FrRbK$_{2}$Br$_{4}$ (space group P2/m, monoclinic) / DFT (r2SCAN) / density: 3.554 g/cm³ / mean distance to the nearest neighbour: 3.378 Å / lattice constant a: 8.444 Å / lattice constant b: 4.857 Å / lattice constant c: 8.519 Å / β of the conventional cell: 109.2 °
Ta$_{3}$Nb$_{5}$N$_{8}$ (space group P-6m2, hexagonal) / DFT (LDA) (remark: doubtful: it includes the strain energy of another functional's geometry) / energy of formation: -1.7 eV per atom
V$_{2}$MoAl (space group P4$_{2}$/mmc, tetragonal) / PET-OMat-S (machine-learned potential) / energy of formation: -0.2 eV per atom
MoIr$_{3}$Co$_{2}$ (space group P-1, triclinic) / DFT (r2SCAN) / calculated band gap: 0.0 eV
Bi$_{3}$S$_{4}$ (space group R-3m, rhombohedral), sheet, 1 layer thick / HSEsol / density of states within about 0.2 eV of the Fermi level: 0.275 states/eV per atom
La$_{5}$InTe$_{4}$ (space group I4/m, tetragonal) / EV93 / density of states within about 0.4 eV of the Fermi level: 0.571 states/eV per atom
rhombohedral BaBiO$_{3}$ (space group R-3, rhombohedral), Y dopant on a Bi site ($\mathrm{Y_{Bi}}$) (site 1 of 2), site fraction 1/6 / optB88-vdW (remark: doubtful: it includes the strain energy of another functional's geometry) / substitution energy: -6.5 eV
Sc$_{5}$Ag$_{4}$Tl (space group P4/mmm, tetragonal) / vdW-DF2 / volume: 22 Å³ per atom
FeCo8 (space group I4/mmm) / hybrid DFT (HSE06) (remark: doubtful: it includes the strain energy of another functional's geometry) / energy of formation: -0.1 eV per atom
MgLaAgIn (space group F-43m), (110) surface, 5.1 Å film / hybrid DFT (HSE06) / calculated band gap: 0.0 eV
Co$_{4}$Se$_{4}$Br$_{3}$Cl (space group P1, triclinic) / r²SCAN+rVV10 / bulk modulus: 37 GPa
IrPd$_{3}$As$_{8}$ (space group R-3, rhombohedral) / DFT (r2SCAN) / energy of formation: -0.4 eV per atom
Cd$_{3}$HgZn$_{2}$Te$_{6}$ (space group P3m1, trigonal), As dopant on a Te site ($\mathrm{As_{Te}}$) (site 6 of 6), 4.17% As-doped / DFT (PBEsol) (remark: doubtful: the moment doesn't fit the electron count, so bands are partly filled on this k-mesh) / net spin moment of the cell: 0.531 μB / largest spin moment on one atom: 0.064 μB
MgMoN2 (space group P63/mmc), Pb substituting for Mo, 1 in 8 / DD-r²SCANH / calculated widest gap near the Fermi level: 0.493 eV / calculated gap between filled and empty levels: 0.000 eV
Ca2Pd3AgAs4 (space group P-4m2) / DFT (r2SCAN) / density of states within about 0.4 eV of the Fermi level: 0.339 states/eV per atom
CoAg (space group P3m1, trigonal), (11-20) slab, 8.1 Å thick film / HSE12 / calculated band gap: 0.0 eV
Be$_{2}$SiCN$_{4}$ (space group I-4, tetragonal) / SG4 / hole mass (harmonic mean over directions): 0.663 m_e / energy of mixing from BeCN2 and BeSiN2 in the I-42d structure: 71.99 meV/atom
MoNi$_{7}$ (space group Fm-3m, cubic), Pb dopant on a Mo site ($\mathrm{Pb_{Mo}}$), site fraction 1/4 / rVV10 / density of states within about 0.4 eV of the Fermi level: 1.436 states/eV per atom / spin polarisation near the Fermi level: -21.32 % / net spin moment of the cell: 6.665 μB / largest spin moment on one atom: 0.734 μB
GaAlBN$_{3}$ (space group Cc, monoclinic), neutral Al-on-B antisite ($\mathrm{Al_{B}}$), 36 atoms/cell / DD-PBE0 / calculated widest gap near the Fermi level: 5.751 eV / calculated gap between filled and empty levels: 5.751 eV
GaAlBi$_{2}$ (space group I-42d, tetragonal), (110) slab, 9.0 Å thick film / DFT (r2SCAN) / mean distance to the nearest neighbour: 2.742 Å / distance between the film's outermost nuclei: 7.397 Å / shortest distance between two atoms: 2.728 Å
A15 Cr, substitutional Sc ($\mathrm{Sc_{Cr}}$) (12-fold site), site fraction 1/32 / DFT (r2SCAN) / lattice constant a: 4.543 Å / mean distance from the doped site to its 12 nearest neighbours: 2.634 Å / change in volume per atom: 2.286 %
SiC (space group P4$_{2}$/mnm, tetragonal) / r²SCAN+D3(BJ) / mean electron mass: 0.36 electron masses [lab value: SiC (phase not stated): electron mass = 0.6 m_e]
Mg$_{2}$ScBiO$_{6}$ (space group R3, rhombohedral), Sn dopant on a Bi site ($\mathrm{Sn_{Bi}}$), site fraction 1/4 / optB86b-vdW (remark: doubtful: it includes the strain energy of another functional's geometry) / substitution energy: -0.7 eV
Bi2Sn3As6 (space group Cm), Pb substituting for Sn (site 3 of 3), 1 in 9 / rev-vdW-DF2 (remark: doubtful: it includes the strain energy of another functional's geometry) / substitution energy: 0.1 eV
LiO (space group P-6m2, hexagonal), (11-20) slab, 4.7 Å thick film / DFT (PBEsol) / electron affinity: 2.7 eV
SrRh2Bi2 (space group P21/m) / PET-OMat-S (machine-learned potential) / energy of formation: -0.4 eV per atom
CaHOF (space group Pmn2$_{1}$, orthorhombic), (100) slab, 10.6 Å thick film / HISS / calculated band gap: 6.6 eV
Au$_{3}$Ag$_{7}$ (space group C2/m, monoclinic), (100) slab, 14.4 Å thick film / hybrid DFT (HSE06) (remark: doubtful: it includes the strain energy of another functional's geometry) / surface energy: 1.0 J/m²
Ga$_{2}$AlAsTe$_{3}$ (space group Cm, monoclinic), (010) slab, 8.2 Å thick film / hybrid DFT (HSE06) / electron affinity: 3.9 eV
Pd$_{4}$Pt$_{5}$ (space group I4/mmm, tetragonal) / DFT (PBEsol) / volume: 15 Å³ per atom
Hg$_{6}$Zn$_{3}$Cd$_{3}$Se$_{4}$Te$_{8}$ (space group C2, monoclinic) / PET-MAD-S 1.6 (machine-learned potential) / shear modulus (Hill average): 15.43 GPa / Young's modulus (Hill average): 41.42 GPa / highest zone-centre vibration of the computed cell: 189.7 cm⁻¹ / energy of mixing from Hg3Zn3Se2Te4 and Hg3Cd3Se2Te4 in the Pmm2 structure: -1.711 meV/atom / Poisson's ratio (Hill average): 0.342 / longitudinal speed of sound in a polycrystal: 3.080 km/s
Mg$_{4}$PtCu (space group I422, tetragonal) / hybrid DFT (HSE06) / density of states within about 0.2 eV of the Fermi level: 0.387 states/eV per atom